Computed values

Within PET-OMat-S (machine-learned potential), In4AlN3Sb2 (Cm) (remark: doubtful: it relaxed to a cell whose proportions differ from the given one's by over 8%) is found to have a heat of formation of -0.08 eV per atom. Within MS2, AuPd (P4/mmm) (in the AuCu lattice) is found to have a N(E) within ~0.2 eV of EF of 0.765 states/eV per atom. Within SevenNet-0+D3(BJ) (machine-learned potential), Pb3Zr2TiO9 (Pm) ((001)-plane biaxial strain: +1%) is found to have an energy relative to the unstrained structure of 1.523 meV atom⁻¹ and a mean biaxial stress (tension positive) of 1.681 GPa. Within LDA, TaVS2Se2 (P3m1) (in the TaMoS2Se2 lattice) is found to have a N(E) within ~0.2 eV of EF of 0.751 states/eV per atom, a spin polarisation in the vicinity of the Fermi level of -15.99 % and a largest atomic spin magnetic moment of 0.645 Bohr magnetons. Within GGA-PBEsol, trigonal K2GeF6 (-0.75% [0001] uniaxial strain) (remark: doubtful) is found to have a harmonic mean of the directional hole effective masses of 6.291 m0. GaAl2N3 (Cm) was studied in PET-MAD-S 1.6 (machine-learned potential), where its heat of formation equals -1.32 eV per atom. Zr4IrCu3 (P4/mmm) was studied in RPBE, where its heat of formation equals -0.30 eV per atom. Within r²SCAN, HfZrO4 (P-4m2) (under uniaxial strain of +3% in the [001] direction, other dimensions fixed) is found to have a harmonic mean of the directional hole effective masses of 1.361 m0.